1. diamond cubic Si [Fd-3m], Ga on Si's site next to Zn on Si's site, charge 0, spin 1/2, about Cs symmetry, nucleus: Si with 4 Si at 2.35 to 2.36 Å, 3.8 Å from the atom with the most spin, mean of 2 alike: r2SCAN on HSE06 geometries (remark: probably depends on the cell's size) spin density integrated over the atom's Voronoi cell 0.023 electrons
2. low quartz (SiO₂), Cᵢ, charge -1, spin 1/2, about C1 symmetry, nucleus: Si with 5 O at 1.64 to 1.84 Å, 3.01 Å from the atom with the most spin: PBEsol on HSE06 geometries spin density integrated over the atom's Voronoi cell 0.015 electrons
3. 4H-SiC, Tiᵢ, 4H polytype, charge +3, spin 1/2, about Cs symmetry, nucleus: Si with 4 C at 1.77 to 2.13 Å and 1 Ti at 2.23 Å, 2.23 Å from the atom with the most spin: HSE06 hybrid DFT spin density integrated over the atom's Voronoi cell 0.037 electrons, p-orbital spin population in the atom's PAW sphere 0.005 electrons, integrated d spin density inside the atomic PAW sphere 0.015 electrons
4. beta-Si3N4 [P63/m], C on Si's site, charge -3, spin 1/2, about C1 symmetry, nucleus: Si with 4 N at 1.72 to 1.74 Å, 2.51 Å from the atom with the most spin: HSE06 hybrid DFT (remark: this charge is never the stable one) spin density integrated over the atom's Voronoi cell 0.007 electrons, s contribution to the site's PAW-sphere spin magnetisation 0.001 electrons, p-orbital spin population in the atom's PAW sphere 0.001 electrons, integrated d spin density inside the atomic PAW sphere 0.003 electrons
5. monoclinic HfO2 [P21/c], N on O's site next to N on O's site, charge -1, spin 1/2, on the O site with 4 Hf at a mean 2.20 Å and the O site with 4 Hf at a mean 2.20 Å, about Ci symmetry, nucleus: Hf with 6 O at 2.06 to 2.27 Å and 1 N at 2.23 Å, 2.23 Å from the atom with the most spin, mean of 2 alike: DD-PBE0 on HSE06 geometries (remark: this charge is never the stable one) spin density integrated over the atom's Voronoi cell 0.011 electrons